Benchmark for La2(SO4)3 (C2/c)

Density. Calculations give 3.74 g/cm³ with DFT-r2SCAN. In the lab it is 3.6 g/cm³ (given as specific gravity).

Formation energy. Calculations give -2.341 eV/atom with DFT-r2SCAN. Experiment gives -3941.3 kJ/mol, or -2.4029 eV/atom (formation enthalpy, 298 K), -939.8 kcal/mol, or -2.397 eV/atom (formation enthalpy, 298 K, solution calorimetry) and -942 kcal/mol, or -2.403 eV/atom (formation enthalpy, 298 K, recommended value).